According to DFT-PBEsol, the band of the bend of OH bonded to Si (mixed with the motion of the slab's own bonds; the higher in wavenumber of 2 such; one mode per cell) at the reacting site before the step O-H* + SiH2I2 → O-SiH2I* + HI on a-SiO2 (4.1 OH/nm²) (cell covering 1.5 square nanometres) (remark: not checked against measurements; one small patch, and a learned potential made the glass; less sure, as it couples to atoms that were held; rough, from few k-points) has an IR intensity per cell summed over both in-plane directions of 280 km/mol.